monoclinic Co3Si2P4 (P21/c, #14) / r²SCAN / formation enthalpy -0.4 eV atom⁻¹
orthorhombic Be2B2O5 (Imm2, #44) / HSEsol / formation enthalpy -2.6 eV atom⁻¹
LiBiO2 (Iba2) / r²SCAN / formation enthalpy -1.6 eV atom⁻¹
cubic quadruple perovskite LaMn7O12 / r²SCAN / formation enthalpy -2.3 eV atom⁻¹
Ca8Pd (Fm-3m) / GGA-PBEsol / formation enthalpy -0.2 eV atom⁻¹
trigonal Na2LuIn3Te6 (P-3m1, #164) / r²SCAN+rVV10 / formation enthalpy -0.9 eV atom⁻¹
rhombohedral Sr6Ca2YO9 (R-3, #148) / r²SCAN+rVV10 / formation enthalpy -3.1 eV atom⁻¹
monoclinic CuInSn2S4 (P21/c, #14), spin-restricted / r²SCAN+rVV10 / formation enthalpy -0.5 eV atom⁻¹
Mg(NO3)2 (Pa-3) / HSE / formation enthalpy -0.9 eV atom⁻¹; vs experimental value: formation enthalpy -188.7 kcal/mol (298 K)
trigonal Ca2ScN2 (P-3m1, #164) / r²SCAN / formation enthalpy -1.3 eV atom⁻¹
MgIn2GeN4 (Pc) / r²SCANh / formation enthalpy -0.4 eV atom⁻¹
cubic Ti4C3O (Pm-3m, #221) / r²SCAN / formation enthalpy -1.5 eV atom⁻¹
orthorhombic Hf7Cu10 (Cmce, #64) / r²SCAN / formation enthalpy -0.2 eV atom⁻¹
YSc2Ti3B12 (P6/mmm) / r²SCAN / formation enthalpy -1.0 eV atom⁻¹
orthorhombic Hf8Tl3PbC4 (Pmm2, #25) / r²SCAN / formation enthalpy -0.7 eV atom⁻¹
FeSO4 (Pnma) / r²SCAN+U / formation enthalpy -1.6 eV atom⁻¹; vs experimental value: FeSO4 (phase not stated): formation enthalpy -928.4 kJ/mol (298 K)
DyBiO2Cl2 (Pmma) / HSE / formation enthalpy -2.2 eV atom⁻¹
monoclinic CaLa2ZnTi2O9 (P21/c, #14) / HSE / formation enthalpy -3.2 eV atom⁻¹
tetragonal Ag3SeS2 (I-4m2, #119) / r²SCAN / formation enthalpy 0.1 eV atom⁻¹
trigonal MgAl3 (P3m1, #156) / r²SCAN / formation enthalpy 0.0 eV atom⁻¹
diamond-cubic Ge (Fd-3m) / r²SCAN / formation enthalpy 0.0 eV atom⁻¹
monoclinic Cd2Sb2O4IBr (Pm, #6) / r²SCAN+rVV10 / formation enthalpy -1.3 eV atom⁻¹
rhombohedral MnPt3O8 (R-3m, #166) / HSE / formation enthalpy -0.7 eV atom⁻¹
tetragonal V2MoSe (P4/nmm, #129) / r²SCAN / formation enthalpy -0.4 eV atom⁻¹